DFT results

DFT (r2SCAN) gives He trapped at a vacancy of Rh in RhSi (Pnma) (He coordination: 6 Si + 4 Rh) (remark: not checked against measurements) an interstitial He–vacancy binding energy without zero-point correction (positive = attractive) of 2.23 eV and an interstitial He–vacancy binding energy including zero-point energy (positive = attractive) of 2.26 eV.